formula & space group & case & method & remark & net μ_spin per cell [Bohr magnetons] & maximum local spin moment [Bohr magnetons] \\
\hline
rhombohedral Hg2S5Se3Zn6 & R3m & substitutional arsenic on the selenium site (site 1 of 3), 1 in 9 & vdW-DF-C09 & doubtful & 0.230 & 0.078 \\